{"formula": "triclinic Ca4CrV3O12", "sg": "P-1", "xc": "r2SCAN+U", "theoretical density [g/cm^3]": 4.33, "energy relative to the most stable decomposition products [meV atom⁻¹]": 21}
{"formula": "tetragonal CsTlIn2O4", "sg": "I-4", "xc": "r2SCAN+rVV10", "theoretical density [g/cm^3]": 6.76, "energy relative to the most stable decomposition products [meV atom⁻¹]": 139, "atomisation energy per atom [eV atom⁻¹]": 3.96}
{"formula": "tetragonal RuOsBe2Ge2", "sg": "P4mm", "xc": "r²SCAN", "theoretical density [g/cm^3]": 10.45, "energy relative to the most stable decomposition products [meV atom⁻¹]": 44, "atomisation energy per atom [eV atom⁻¹]": 5.22}
{"formula": "triclinic Cs3NiO3", "sg": "P-1", "xc": "r2SCAN+U", "theoretical density [g/cm^3]": 4.94, "energy relative to the most stable decomposition products [meV atom⁻¹]": -15}